Calculated properties

When MgZnAl14 (space group Amm2) is calculated with r²SCAN, the nearest neighbours (Al–Al) is 2.80 Å, the nearest neighbours (Zn–Al) is 2.80 Å and the nearest neighbours (Mg–Zn) is 2.82 Å. We ran r2SCAN+rVV10 on Y10Sb3Te3 (space group P-62m) and found that its nearest neighbours (Y–Te) is 3.04 Å, its nearest neighbours (Y–Sb) is 3.05 Å and its nearest neighbours (Y–Y) is 3.08 Å.